First-principles data

pristine Ru(0001), reaction RuCp2 → C10H9Ru* + H* (by C-H scission; RuCp2 = bis(cyclopentadienyl)ruthenium) at a full inhibitor layer of aniline (bound by aniline → C6H6N* + ½ H2; 1.9 per nm²), less one molecule per cell,, 1.57 nm² cell by r²SCAN+rVV10 → transition-state C–H distance (reacting atoms) 1.54 Å, transition-state H–Ru distance (reacting atoms) 1.66 Å, transition-state C–Ru distance (reacting atoms) 2.02 Å